Computed values

Cd5SeS4 [Cmc21, no. 36]; HSE06+D3; net moment 0.00 μB per atom
barium azide [P21/m, no. 11]; r²SCAN; net moment 0.00 μB per atom
TcRhAl2 [Fm-3m, no. 225]; r²SCAN; bulk modulus 209 GPa
LaHfSbO6 [P312]; r²SCAN; density 6.84 g/cm³; energy above competing phases 37 meV/atom; cohesive energy 6.27 eV/atom
Mn6Co5Ga [Cm, no. 8]; r²SCAN; largest atomic moment 3.41 μB; magnetisation 1.47 T; size of the spin polarisation at Fermi level 89 %; lead of parallel spins over the best other order -114 meV per magnetic atom
LaAg(CO3)2(110) surface [Pmc21, no. 26]; r2SCAN+rVV10; semilocal ionisation energy 4.03 eV; semilocal electron affinity 1.18 eV
ZrSbSe [Immm, no. 71]; r2SCAN+rVV10; energy of the cheapest swap of two unlike atoms 3.29 eV
Ca3Pd3Al [Cmcm, no. 63]; r²SCAN; density 4.96 g/cm³; energy above competing phases 16 meV/atom; cohesive energy 3.90 eV/atom; states at Fermi level 0.45 per eV per atom